Ca2MgAsN in P4/mmm
functional: DFT (r2SCAN)
minimum Mg–N interatomic distance: 2.09 angstrom
minimum Ca–N interatomic distance: 2.40 angstrom
minimum Ca–As interatomic distance: 3.18 angstrom

K3Pt2O4 in Cmcm
functional: DFT (r2SCAN)
minimum Pt–O interatomic distance: 2.00 angstrom
minimum K–O interatomic distance: 2.65 angstrom

double perovskite Gd2ZnTiO6
functional: DFT (r2SCAN)
minimum Ti–O interatomic distance: 1.95 angstrom
minimum Zn–O interatomic distance: 2.08 angstrom
minimum Gd–O interatomic distance: 2.27 angstrom

Ag2ZrF6 in P42/mnm
functional: DFT (r2SCAN)
minimum Zr–F interatomic distance: 2.01 angstrom
minimum Ag–F interatomic distance: 2.38 angstrom

Mn2NbS6 in C2/m
functional: r2SCAN+rVV10
minimum Mn–S interatomic distance: 2.32 angstrom
minimum Nb–S interatomic distance: 2.46 angstrom

CrNbO4 in C2/m
functional: r2SCAN+U
minimum Nb–O interatomic distance: 1.79 angstrom
minimum Cr–O interatomic distance: 1.93 angstrom

KPO2NH in R-3
functional: DFT (r2SCAN)
minimum N–H interatomic distance: 1.03 angstrom
minimum P–O interatomic distance: 1.49 angstrom
minimum K–O interatomic distance: 2.75 angstrom

TaN in I41md
functional: DFT (r2SCAN)
minimum Ta–N interatomic distance: 2.21 angstrom

CeSe2S in P21/m
functional: r2SCAN+rVV10
first-neighbor distance r(Se–Se): 2.33 angstrom
minimum Ce–S interatomic distance: 2.78 angstrom

CaBi2O6 in P42/mnm
functional: DFT (r2SCAN)
minimum Bi–O interatomic distance: 2.12 angstrom
minimum Ca–O interatomic distance: 2.25 angstrom

Sr4CrMoO8 in C2/m
functional: r2SCAN+U
minimum Mo–O interatomic distance: 1.88 angstrom
minimum Cr–O interatomic distance: 1.95 angstrom
minimum Sr–O interatomic distance: 2.44 angstrom

Y3CuSiS7 in P63
functional: DFT (r2SCAN)
minimum Si–S interatomic distance: 2.10 angstrom
minimum Cu–S interatomic distance: 2.22 angstrom
minimum Y–S interatomic distance: 2.76 angstrom